First-principles data

Compound & Symmetry & Case & Theory & Remark & Result \\
\hline
La4Zn4Si3Ge & No. 44 & - & r²SCAN & - & theoretical band gap 0.0 eV \\
PdTl2F5 & No. 123 & neutral F_i, supercell size: 32 atoms, reference: pure elements & SCAN+rVV10 & doubtful: it includes the strain energy of another functional's geometry & ΔE_f -2.2 eV \\
PdGaAl(100) & No. 107 & d_slab = 10.0 Å & LDA & doubtful: it includes the strain energy of another functional's geometry & γ_surf 1.3 J m⁻² \\
Cu2Al3 & No. 164 & Ga_Cu, sublattice concentration 1/12 & WC & doubtful: it includes the strain energy of another functional's geometry & substitution energy E_sub 1.6 eV \\